Calculated properties

[ωB97X-D3(BJ)] gaseous YOBr⁻, doublet, anion of: bromooxoyttrium: zero point energy (ZPE) = 0.072 eV
[ωB97X-D3(BJ)] gaseous MoF(OH)⁻, sextet, anion of: fluoro(hydroxo)molybdenum (remark: a ground state's spin is unsure): zero point energy (ZPE) = 0.345 eV
[ωB97X-D3(BJ)] gaseous SiH3(NEt2), name: (diethylamino)silane: zero point energy (ZPE) = 4.508 eV
[ωB97X-D3(BJ)] gaseous RuCl4, name: ruthenium tetrachloride (remark: a ground state's spin is unsure): zero point energy (ZPE) = 0.141 eV, lowest normal-mode frequency (harmonic) = 95 cm-1, highest harmonic vibrational frequency = 455 cm-1
[ωB97X-D3(BJ)] gaseous SnH2(OMe2)⁺, doublet, cation of: (dimethyl ether)dihydridotin: zero point energy (ZPE) = 2.590 eV
[ωB97X-D3(BJ)] gaseous Nb(OEt)2⁺, triplet, cation of: diethoxoniobium: zero point energy (ZPE) = 3.851 eV
[ωB97X-D3(BJ)] gaseous GeCl3(OCH2CF3)⁺, doublet, cation of: trichloro(2,2,2-trifluoroethoxy)germane: zero point energy (ZPE) = 1.374 eV
[ωB97X-D3(BJ)] gaseous HfF2Cl2, name: dichlorodifluorohafnium: zero point energy (ZPE) = 0.174 eV, lowest normal-mode frequency (harmonic) = 98 cm-1, highest harmonic vibrational frequency = 670 cm-1
[ωB97X-D3(BJ)] gaseous WF5Cl⁻, doublet, anion of: chloropentafluorotungsten: zero point energy (ZPE) = 0.298 eV, highest harmonic vibrational frequency = 687 cm-1
[ωB97X-D3(BJ)] gaseous GaCl(NMe2)⁺, singlet, cation of: chloro(dimethylamido)gallium: zero point energy (ZPE) = 2.293 eV
[ωB97X-D3(BJ)] gaseous Al(CF3)2⁻, singlet, anion of: bis(trifluoromethyl)aluminium: zero point energy (ZPE) = 0.692 eV
[ωB97X-D3(BJ)] gaseous Ru(PF3)4, name: tetrakis(trifluorophosphine)ruthenium: zero point energy (ZPE) = 1.201 eV